Compound  Case  Method  Remark  Result
O-vacancy defect with NH added, near the a-SiO2/a-InGaZnO4 heterointerface  d_int = 0.3 Å (in a-SiO2, from interface #1)  HISS  one site in one model; not checked against measurements  binding energy (positive if bound) relative to a free NH radical (charge 0 before and after) 6.12 eV; binding energy (positive if bound) relative to a free NH radical (Fermi level at the CBM of amorphous InGaZnO4) 6.12 eV
O-vacancy defect with NH added, near the a-HfO2/a-InGaZn4O7 heterointerface  d_int = 0.2 Å (in a-HfO2, from interface #1)  r2SCAN  one site in one model; the defect moves or rebonds away from this site; a lower structure may be missing; the passivant doesn't stay bonded at the defect; a nearby site is lower; a lower state of another sort isn't counted; includes a wider rearrangement of the stack; not checked against measurements  binding energy (positive if bound) relative to a free NH radical (Fermi level at the VBM of amorphous InGaZn4O7) 3.04 eV
O vacancy with added NH near the interface of SiO2 on the polar faces of 4H-SiC  depth 0.7 Å from interface 2 into amorphous SiO2, 4H-SiC C face (000-1)  HISS  one site in one model; not checked against measurements  binding energy (positive if bound) relative to a free NH radical (charge +1 before and after) 5.80 eV; binding energy (positive if bound) relative to a free NH radical (charge 0 before and after) 5.00 eV; binding energy (positive if bound) relative to a free NH radical (Fermi level at the VBM of 4H-SiC) 5.54 eV; binding energy (positive if bound) relative to a free NH radical (Fermi level at mid-gap of 4H-SiC) 5.00 eV; binding energy (positive if bound) relative to a free NH radical (Fermi level at the CBM of 4H-SiC) 5.00 eV